the Al4CoRh2Ir(10-10) surface (space group #166) (3.6 Å thick film) was studied in HSE06, where its calculated band gap equals 0.00 eV.